First-principles data

CrAu₃ (I4/mmm) by PBEsol+SOC -> average DOS within approximately ±0.4 eV of the Fermi level 0.348 states/eV per atom, highest spin magnetic moment among all atomic sites 3.474 μB, maximum magnitude of the site-projected orbital moment 0.040 μB